{"compound": "Ga₆Y₂Ba", "space_group": "#191", "method": "GGA-PBE", "volume [A^3/atom]": 24}
{"compound": "RbRu2P2", "space_group": "I4/mmm", "method": "GGA-PBE", "volume [A^3/atom]": 22}
{"compound": "Zn₃NiMg₂", "space_group": "#166", "method": "r²SCAN", "volume [A^3/atom]": 15}
{"compound": "Sr5NiPd3Cu", "space_group": "Cmc21", "method": "r²SCAN", "volume [A^3/atom]": 27}
{"compound": "Hg3CdTe4", "space_group": "P-43m", "method": "GGA-PBE", "volume [A^3/atom]": 37}
{"compound": "BeTe", "space_group": "#136", "method": "HSE", "volume [A^3/atom]": 23}
{"compound": "Ta₄AsSe", "space_group": "#99", "method": "r²SCAN", "volume [A^3/atom]": 19}
{"compound": "CsLi4Pb2Cl13", "space_group": "P-1", "method": "r²SCAN+rVV10", "volume [A^3/atom]": 24}